Calculated properties

crystal	symmetry	case	theory	result
CoNi₂Cu₂	R3m	P = 5 GPa	EAM (force field)	volume 11.0 Å³/atom
Cd₃SeTe₂	P3m1	-	SCAN	computed smallest direct gap 0.676 eV